Calculated properties

At the r²SCAN level, Sr5Cu2O8 (space group I4/mmm) shows a rms displacement along one axis at 298 K (Sr) of 0.087 Å, a rms displacement along one axis at 298 K (Cu) of 0.069 Å and a rms displacement along one axis at 298 K (O) of 0.085 Å.

At the r²SCAN level, C40 CrSi2 (space group P6_222) shows a rms displacement along one axis at 298 K (Cr) of 0.048 Å and a rms displacement along one axis at 298 K (Si) of 0.059 Å.